DFT results

## La substituting for Ru in a Ru(0001)/a-Al2O3/Ru(0001) stack, interface 1, electrode-side interfacial plane, coordination 1 O + 9 Ru, 10.5×10^13 cm^-2
LAK results
remark: one site in one model; only its sign was checked against measurements
shift of the metal/oxide barrier for electrons (positive toward higher effective work function): 0.16 eV